Q: What does GW (G₀W₀@PBEsol) give for MgF2 [Pa-3] (at 20 GPa)?
A: The calculated electronic band gap is 12.47 eV.
When MgF2 (P42/mnm) at ambient pressure is measured, the optical gap is 11.8 eV (single crystal).